When a free-standing Hf0.5Zr0.5O2 slab (parent phase: polar orthorhombic Pca21, orientation: (001), cation layers: 3) (polar axis c, Hf and Zr in alternate planes, with 2 H2O taken up on each face and 1 × (H⁺ taken off on the positive face and H⁺ added on the negative face) per 26 Å² cell) is calculated with r²SCAN+rVV10 (remark: not checked against measurements), the mean bond length of H2O bound to 1 cation (at the polarization's negative face) is 2.25 Å and the mean Bader charge of H2O bound to 1 cation (at the polarization's negative face) is -0.02 e.
We ran r²SCAN+rVV10 on a free-standing ZrO2 slab (parent phase: polar orthorhombic Pca21, orientation: (101), cation layers: 8) (polar axis c, with 2 H2O taken up on each face and 1 × (H⁺ taken off on the positive face and H⁺ added on the negative face) per 37 Å² cell) (remark: not checked against measurements) and found that its mean bond length of H2O bound to 1 cation (at the polarization's negative face) is 2.29 Å and its mean Bader charge of H2O bound to 1 cation (at the polarization's negative face) is 0.02 e.
When a free-standing (100) film of 6 cation layers cut from β (C2/m) Ga2O3 (indexed on a 12.2 × 3.0 × 5.8 Å cell, 2×1 cell, with 2 HCl taken up on each face per 35 Å² cell) is calculated with r²SCAN+rVV10 (remark: not checked against measurements), the mean bond length of H2O bound to 1 cation (at the surface) is 2.03 Å and the mean Bader charge of H2O bound to 1 cation (at the surface) is 0.04 e.
We ran r²SCAN+rVV10 on an unsupported (0001) slab of corundum-type α-Al2O3 (space group R-3c) containing 8 cation layers (indexed on a 4.8 × 4.8 × 13.0 Å cell, with 2 HF taken up on each face per 20 Å² cell) (remark: not checked against measurements; sensitive to the arrangement of H) and found that its mean bond length of H2O bound to 1 cation (at the face with the lower vacuum level) is 1.92 Å and its mean Bader charge of H2O bound to 1 cation (at the face with the lower vacuum level) is -0.01 e.
When a free-standing (001) slab of tetragonal (P42/nmc) HfO2 with 6 cation layers (indexed on a 3.6 × 3.6 × 5.2 Å cell, with 2 H2O taken up on each face per 25 Å² cell) is calculated with r²SCAN+rVV10 (remark: not checked against measurements; the film left that phase as it relaxed, and what it became depends on the search; sensitive to the arrangement of H), the mean bond length of H2O bound to 1 cation (at the face with the higher vacuum level) is 2.32 Å and the mean Bader charge of H2O bound to 1 cation (at the face with the higher vacuum level) is 0.02 e.
When a free-standing (100) film of 8 cation layers cut from anatase (I41/amd) TiO2 (2×1 cell, with 7 HF taken up on each face per 72 Å² cell) is calculated with r²SCAN+rVV10 (remark: not checked against measurements), the mean bond length of H2O bound to 1 cation (at the surface) is 2.07 Å, the mean Bader charge of H2O bound to 1 cation (at the surface) is 0.10 e and the mean Bader charge of OH3 bound to no cations (at the surface) is 0.81 e.